First-principles data

tetragonal SrRuO3 (P4/mmm) by DFT-r2SCAN => near-Fermi-level density of states (DOS, window half-width ≈ 0.4 eV) 0.424 states/eV per atom, highest spin magnetic moment among all atomic sites 1.387 μ_B [experiment: SrRuO3 (perovskite, Pnma): ordered moment 1.4 μB (for Ru, neutron diffraction)]
trigonal InB5P2Sb4 (P3m1) by DFT (LDA) => near-Fermi-level density of states (DOS, window half-width ≈ 0.4 eV) 0.088 states/eV per atom
CuWSe4 (P-1) by DFT-r2SCAN => near-Fermi-level density of states (DOS, window half-width ≈ 0.4 eV) 0.439 states/eV per atom
tetragonal Mn3GaN (P4/mmm) by DFT-PBE (remark: not the ground state) => near-Fermi-level density of states (DOS, window half-width ≈ 0.4 eV) 0.897 states/eV per atom, highest spin magnetic moment among all atomic sites 1.798 μ_B [experiment: Mn3GaN (cubic, Pm-3m): ordered moment 2.34 μB (for Mn, 4.2 K)]
orthorhombic BaCuF4 (Cmc21) by RPBE => near-Fermi-level density of states (DOS, window half-width ≈ 0.4 eV) 0.334 states/eV per atom
trigonal ordered Ta0.5Nb0.5Al5 (P312), under biaxial strain of +2.25% in the (0001) plane by DFT-r2SCAN (remark: doubtful) => near-Fermi-level density of states (DOS, window half-width ≈ 0.4 eV) 0.421 states/eV per atom
tetragonal Sr2ZrRuO6 (P4/mbm) by DFT-r2SCAN => near-Fermi-level density of states (DOS, window half-width ≈ 0.4 eV) 0.356 states/eV per atom
CuSnO2 (Pm) by r²SCAN+D3(BJ) => near-Fermi-level density of states (DOS, window half-width ≈ 0.4 eV) 0.335 states/eV per atom
hexagonal TaAl5 (P6322) by WC (remark: doubtful) => near-Fermi-level density of states (DOS, window half-width ≈ 0.4 eV) 0.468 states/eV per atom
tetragonal Ni11Ge2Te4 (P4mm), under 4 GPa by r²SCAN+SOC => near-Fermi-level density of states (DOS, window half-width ≈ 0.4 eV) 0.663 states/eV per atom
monoclinic CoCuTe4 (P21/c) by DFT-PBEsol => near-Fermi-level density of states (DOS, window half-width ≈ 0.4 eV) 0.422 states/eV per atom
rhombohedral Au2O3I (R-3m) by WC (remark: doubtful) => near-Fermi-level density of states (DOS, window half-width ≈ 0.4 eV) 0.743 states/eV per atom